Calculated properties

Ti₆SeO₅ (P6̄2m), (101̄0) plane strained biaxially by -2% | GFN1-xTB (tight binding) | energy difference ΔE with respect to the unstrained lattice 8.773 meV atom⁻¹ | mean in-plane stress (negative in compression) -6.230 GPa
3C-silicon carbide, (111) plane strained biaxially by -0.5% | EDIP (force field) | energy difference ΔE with respect to the unstrained lattice 0.832 meV atom⁻¹ | mean in-plane stress (negative in compression) -2.584 GPa
ScAuO2 (R-3m), +2% biaxial strain in the (0001) plane | r2SCAN meta-GGA | energy difference ΔE with respect to the unstrained lattice 6.827 meV atom⁻¹ | mean in-plane stress (negative in compression) 4.117 GPa
Cu₂ZnSnSe₃Te (Cm), under biaxial strain of +2.4% in the (001) plane, other dimensions fixed | HSE06 hybrid DFT | energy difference ΔE with respect to the unstrained lattice 10.38 meV atom⁻¹ | mean in-plane stress (negative in compression) 2.654 GPa
β-tellurium trioxide, +3% [0001] uniaxial strain, lateral dimensions fixed | DFT (PBEsol) | energy difference ΔE with respect to the unstrained lattice 7.730 meV atom⁻¹ | uniaxial stress (tension positive) 7.494 GPa
indium aluminum phosphide (In₃Al₄P₇) (R3m), +3.6% strain applied along the [11̄00] axis | DFT (PBEsol) | energy difference ΔE with respect to the unstrained lattice 9.387 meV atom⁻¹ | uniaxial stress (tension positive) 3.762 GPa
TiNi2 (Cmcm), +1% uniaxial strain along [010] | HSE06 hybrid DFT | energy difference ΔE with respect to the unstrained lattice 0.389 meV atom⁻¹ | uniaxial stress (tension positive) 0.957 GPa
tantalum niobium cobalt silicide (TaNbCo₂Si₂) (P4̄m2), (001) plane strained biaxially by -0.75% | r2SCAN meta-GGA | energy difference ΔE with respect to the unstrained lattice 2.156 meV atom⁻¹ | mean in-plane stress (negative in compression) -3.183 GPa
SrRuTeO₆ (P312), -0.8% strain applied along the [0001] axis | MACE-MPA-0+D3(BJ) (machine-learned potential) | energy difference ΔE with respect to the unstrained lattice 0.221 meV atom⁻¹ | uniaxial stress (tension positive) -0.617 GPa
zirconium titanium platinum silicide (ZrTi₂Pt₃Si₃) (P3m1), (0001) plane strained biaxially by +2% | DFT (PBEsol) | energy difference ΔE with respect to the unstrained lattice 13.09 meV atom⁻¹ | mean in-plane stress (negative in compression) 5.934 GPa
intermetallic RbMgBi (P4/nmm), under biaxial strain of -2.25% in the (110) plane, other dimensions fixed | TPSS | energy difference ΔE with respect to the unstrained lattice 5.377 meV atom⁻¹ | mean in-plane stress (negative in compression) -1.105 GPa
intermetallic ZrRuFeSn (F4̄3m), +0.8% strain applied along the [110] axis | r2SCAN+rVV10 | energy difference ΔE with respect to the unstrained lattice 0.893 meV atom⁻¹ | uniaxial stress (tension positive) 2.263 GPa